- tetragonal HfPd₇Ge₂ (I4/mmm): r2SCAN real part of the dielectric function at 633 nm 13, imaginary part of the relative permittivity at 633 nm 31
- monoclinic C₁₄H₁₂BrClN₂O₄ (P2₁): r²SCAN+rVV10 ΔE(VB1–VB2) 0.00 eV
- monoclinic HoBr₂Cl (C2/m): r²SCAN+rVV10 conduction-band effective mass 1.30 mₑ
- tetragonal Zr₄FePt (P4/mcc): r2SCAN density of states at the Fermi level 1.27 per eV per atom
- triclinic Pd₂Au₆Ga (P-1): r2SCAN lightness (L*) 79, a* value 3, color parameter b* 7, CIELAB chroma C* 8
- monoclinic Ba₈RhAu₂ (C2/m): r²SCAN+rVV10 5p orbital population per Ba atom (occupied states) 6.0, Ba 5p-band center vs. EF (occupied states) -14.43 eV, 4d orbital population per Rh atom (occupied states) 9.1, Rh 4d-band center vs. EF (occupied states) -1.92 eV, 5d orbital population per Au atom (occupied states) 9.8, Au 5d-band center vs. EF (occupied states) -4.90 eV
- Ti3Si (Cmcm): r2SCAN 3d orbital population per Ti atom (occupied states) 3.0, Ti 3d-band center vs. EF (occupied states) -1.44 eV, 3p orbital population per Si atom (occupied states) 3.3, Si 3p-band center vs. EF (occupied states) -3.31 eV
- rhombohedral K₂Zn₃RuF₁₂ (R-3m): r2SCAN 300 K effective density of valence-band states NV 1.8e+21 per cm³, VB1–VB2 splitting in the spin channel of the VBM 0.47 eV, energy separation between the spin-up and spin-down valence-band maxima 0.55 eV
- rhombohedral Pd₃Zn₄ (R-3m): r2SCAN real part of the dielectric function at 633 nm -8.6, imaginary part of the relative permittivity at 633 nm 7.8
- tetragonal Pd₅PbSi (P4/mmm): r2SCAN maximum ρλ over the transport axes 36.4 ×10⁻¹⁶ Ω m²
- orthorhombic ScTaPt₂Sn₂ (Pmn2₁): HSE06 computed smallest direct gap 1.17 eV, computed energy gap including spin-orbit interaction 0.96 eV, computed direct gap Eg,dir with spin-orbit coupling included 1.12 eV
- HgZnPdF6 (P-31c): r2SCAN net spin moment 0.00 μ_B/atom
- tetragonal HfCoPt₂ (P4/mmm): r2SCAN compression modulus 218 GPa
- Ni2Si (P-62m): r2SCAN density of states at the Fermi level 0.30 per eV per atom
- ScHfRhPt (F-43m): r2SCAN formation energy per atom -1.06 eV atom⁻¹
- tetragonal Hf₃NbRu₂ (P4/mmm): r2SCAN average Hf Bader charge 1.28 e, average Nb Bader charge -0.57 e, average Ru Bader charge -1.64 e